r2SCAN+rVV10 predicts that LuOF (F-43m) has a computed energy band gap of 5.8 eV.

HSE06 predicts that K3HoS3 (C2/m) (remark: 4f levels left out) has a computed energy band gap of 3.4 eV.

DD-r2SCANH with spin-orbit coupling predicts that ordered NI₀.₅Br₀.₅O₃ (No. 1) has a computed energy band gap of 4.2 eV.

HSE06 gives Cd₂YKTe₄ (No. 164) a computed energy band gap of 2.0 eV.